hexagonal palladium silicide [#189], free-standing 0.47 nm diameter [2-1-10] nanowire, one 8-atom Pd5Si3 unit per period, alternative magnetic configuration with atomic moments totaling 0.48 μB, the largest 0.09 μB by PBEsol on rescaled r2SCAN geometries (remark: partly reconstructed from the ideal cut; functionals differ widely on its moments) -> ΔE per 8-atom cell with respect to the non-spin-polarized state 0.002 eV